First-principles data

[r²SCAN] CsBiSe2 (space group R-3m, rhombohedral): energy of formation = -0.90 eV per atom